First-principles data

* ErGa<sub>2</sub> (space group P6/mmm, No. 191): r2SCAN interband ε<sub>2</sub> at 0.5 eV 10, interband ε<sub>2</sub> at 0.75 eV 8.6, interband ε<sub>2</sub> at 1 eV 6.9, interband ε<sub>2</sub> at 1.25 eV 8.9, interband ε<sub>2</sub> at 1.5 eV 14, interband ε<sub>2</sub> at 2 eV 17
* Zr5CoBi3 (space group P63/mcm): r2SCAN first-neighbor distance r(Zr–Co) 2.60 angstrom, first-neighbor distance r(Zr–Zr) 2.94 angstrom, first-neighbor distance r(Zr–Bi) 3.02 angstrom
* C<sub>24</sub>H<sub>24</sub>N<sub>2</sub>O<sub>2</sub> (space group P-1, No. 2): r2SCAN+rVV10 C 2p orbital occupancy per atom 2.8, VBM-referenced center of mass of the occupied C 2p partial DOS -4.33 eV, H 1s orbital occupancy per atom 0.7, VBM-referenced center of mass of the occupied H 1s partial DOS -5.23 eV, O 2p orbital occupancy per atom 4.7, VBM-referenced center of mass of the occupied O 2p partial DOS -2.58 eV
* NaTbS2 (space group R-3m): r2SCAN shear modulus μ 33.2 GPa, Young's modulus (Y) 81.3 GPa, Poisson's coefficient ν 0.22, mass density 4.47 g/cm^3, bulk modulus B 47.8 GPa, universal elastic anisotropy (A<sub>U</sub>) 0.40
* MoP<sub>2</sub>O<sub>7</sub> (space group P2<sub>1</sub>, No. 4): r2SCAN+U shear modulus μ 35.9 GPa, Young's modulus (Y) 91.3 GPa, Poisson's coefficient ν 0.27, mass density 3.25 g/cm^3, bulk modulus B 55.9 GPa, universal elastic anisotropy (A<sub>U</sub>) 4.7
* beta-Ag<sub>2</sub>CdI<sub>4</sub> (space group I-42m, No. 121): r2SCAN+rVV10 shifted to the HSE06 gap optical absorption edge at 1 μm⁻¹ (direct transitions only) 2.86 eV, calculated absorption threshold measured from the band-gap energy 0.04 eV, optical absorption edge at 10 μm⁻¹ (direct transitions only) 3.95 eV, coefficient of direct absorption for 589 nm light 0.00 per μm, theoretical maximum power conversion efficiency of a 0.5 μm thick solar cell from direct absorption 6.1 %
* Ti<sub>2</sub>V<sub>2</sub>O<sub>7</sub> (space group P1, No. 1): r2SCAN+U average Bader volume of Ti 7.7 Å^3, average Bader volume of V 8.5 Å^3, average Bader volume of O 14.4 Å^3
* K<sub>3</sub>AgF<sub>4</sub> (space group I4/mmm, No. 139): r2SCAN K 3p orbital occupancy per atom 6.0, VBM-referenced center of mass of the occupied K 3p partial DOS -11.73 eV, Ag 4d orbital occupancy per atom 10, VBM-referenced center of mass of the occupied Ag 4d partial DOS -1.20 eV, F 2p orbital occupancy per atom 5.8, VBM-referenced center of mass of the occupied F 2p partial DOS -2.80 eV
* K<sub>4</sub>Ce<sub>3</sub>AcSe<sub>8</sub> (space group R-3m, No. 166): r2SCAN+rVV10 unsigned on-site spin magnetic moment (Ce, w/ SOC) 1.00 μB, total spin magnetic moment with spin-orbit coupling 0.99 μB per formula unit
* Mn<sub>2</sub>TiSi (space group P4/mmm, No. 123): r2SCAN average Bader volume of Mn 12.7 Å^3, average Bader volume of Ti 9.4 Å^3, average Bader volume of Si 15.7 Å^3
* Na<sub>4</sub>(BrO<sub>3</sub>)(ClO<sub>3</sub>)<sub>3</sub> (space group R3, No. 146): r2SCAN effective mass of electrons 20.00 m_e
* CrIr<sub>4</sub>CuGa<sub>2</sub> (space group P4/mmm, No. 123): r2SCAN N(E<sub>F</sub>) 0.30 per eV per atom